{"formula": "Zr-doped MgZnO₂ (Pmc2₁), 12.5% Zr_Zn, 2.6×10²¹ cm⁻³", "case": "atomically ordered alloy, neutral dopants on a regular lattice, r2SCAN cell of the dopant-free crystal, SOC off", "xc": "r²SCAN", "remark": "not checked against measurements; the host is distorted throughout the cell; the valence band edge is ill-defined", "mean energy Ed − Ev of the Zr-derived d level within the conduction band [eV]": 5.80, "lower edge of the resonant Zr d level in the CB with respect to the VBM [eV]": 4.57, "upper edge of the zirconium d resonance in the conduction band with respect to the valence-band maximum [eV]": 9.03, "Zr d-level occupancy (level in the CB) [%]": 0.0, "Zr character of the Zr d level in the conduction band [%]": 53}